Simulation summary

| formula | case | method | remark | Arrhenius activation energy of molecular desorption at 250 °C [eV] | log10 k_des (k_des in s⁻¹) for desorption of the intact molecule at 150 °C | log10 k_des (k_des in s⁻¹) for desorption of the intact molecule at 250 °C | log10 k_des (k_des in s⁻¹) for desorption of the intact molecule at 350 °C |
|---|---|---|---|---|---|---|---|
| amorphous SiO₂ surface bearing 4.1 OH groups per nm² | dimethylbis(methylcyclopentadienyl)hafnium adsorbed on a full inhibitor layer of bis(dimethylamino)dimethylsilane (bound by SiMe2(NMe2)2 + H* → SiC4H12N* + C2H7N; 2.1 per nm²), less one molecule per cell,, 1.45 nm² of surface per supercell | transition-state theory on HSE06-D3(BJ)//r²SCAN+rVV10 | not checked against measurements; one patch of a glass that a learned potential made; the reference layer relaxed to a lower form; the slab has a lower form; with estimated vibrations | 0.91 | 7.5 | 9.6 | 11.0 |
| NH₂/NH-terminated amorphous Si₃N₄ (4.3 NH₂/nm², 4.3 NH/nm²) | bis(ethylcyclopentadienyl)ruthenium adsorbed on a full inhibitor layer of 1,2,4-triazole (bound by triazole + NH2* → C2H2N3* + NH3; 3.4 per nm²), 1.16 nm² of surface per supercell | transition-state theory on ωB97M-V//r²SCAN+rVV10 | not checked against measurements; one patch of a glass that a learned potential made; the slab has a lower form; with estimated vibrations | 0.90 | 7.5 | 9.6 | 11.0 |